Computed values

compound	space group	system	functional	remark	result
amorphous InGaZnO4 (cooled at 3 K/ps)	-	In atom (bonded to 5 O and 1 H; to 6 O without the defect; 2.04 Å from the defect) at an O vacancy holding one H (charge +1; as H on metal; the missing O was bonded to 3 In; nearest metals In at 1.9 Å, In at 2.2 Å, In at 2.3 Å, Ga at 2.9 Å and Ga at 3.5 Å)	LAK on r²SCAN geometries	such values missed their lab check, which had only other elements; a learned potential made the glass	¹¹⁵In C_Q 213 MHz
SiF4 adsorbed on Si-terminated C49-TiSi2(021) (axes a < c < b)	-	-	detailed balance with unit sticking on r²SCAN+rVV10//rev-vdW-DF2	the same calculation in rev-vdW-DF2 missed its lab check on binding energies	log10 k_des (s⁻¹) at 200 °C 12.9; log10 k_des (s⁻¹) at 300 °C 13.1; log10 k_des (s⁻¹) at 400 °C 13.3
isolated neutral C–Bi diatomic system	-	lowest electronic state found, head-on collision, by centre-of-mass energy	scalar-relativistic CCSD(T)	not checked against measurements; lacks spin-orbit coupling, which matters here	distance of closest approach at 1 eV 1.567 angstrom; distance of closest approach at 3 eV 1.504 angstrom; distance of closest approach at 10 eV 1.365 angstrom; distance of closest approach at 30 eV 1.173 angstrom; distance of closest approach at 100 eV 0.915 angstrom
Hf2Si (dihafnium silicide)	I4/mcm	antisite Si on the Hf sublattice	RPBE + dilute-defect thermodynamics	not checked against measurements	effective defect formation energy in the stoichiometric compound at low temperature 2.45 eV
gaseous RuO(OH)2	-	name: dihydroxooxoruthenium	ωB97X-D3(BJ)	a ground state's spin is unsure	ZPVE 0.832 eV; smallest harmonic wavenumber 191 cm-1; highest ν_harm 3853 cm-1
thermally driven ALD of RuAl on (100)-oriented, Al-terminated RuAl with RuH2(PF3)4 pulsed first, Al(N(CH3)2)3 second and H2 third	-	doses: 10 Pa for 2 s then 100 Pa for 10 s then 100 Pa for 10 s, with 5 s purges	a mean-field microkinetic model on optB88-vdW//rev-vdW-DF2 (worse than guessing on published processes)	this model missed its lab check; growth from the precursor alone may be false; no growth of RuAl, with solid RuP2 favoured; that may be false, as this functional puts deposition too far uphill	net growth per cycle (GPC) of Al at 100 °C 0.00 atoms/nm²; net growth per cycle (GPC) of Ru at 100 °C 0.00 atoms/nm²
WSi2 (tungsten disilicide)	I4/mmm	In replacing Si, rich limits set by the pure elements or spontaneous vacancies, ignoring other compounds	optB86b-vdW on r²SCAN geometries	not checked against measurements; may not be converged with the cell's size	solution energy of In under W-rich conditions, relative to bulk In 1.81 eV; solution energy of In under Si-rich conditions, relative to bulk In 2.27 eV
nitrided SiO2 on the 4H-SiC{0001} faces	-	Si atom (bonded to 2 O at 1.65 to 1.66 Å, 1 N at 1.78 Å and 1 Si at 2.43 Å; 1.5 Å from the defect's centre; 2.4 Å into the amorphous SiO2 from the interface at the Si face (0001) of 4H-SiC) at an O vacancy (charge 0; 2.0 Å into the amorphous SiO2 from the interface at the Si face (0001) of 4H-SiC) in a stack	HSE06 ΔSCF	atoms' shifts narrowly missed their lab check; one small model of the interface; the frozen core made Si's shifts 12% too large in test molecules	defect-induced shift in the Si 2p binding energy of the same atom -0.81 eV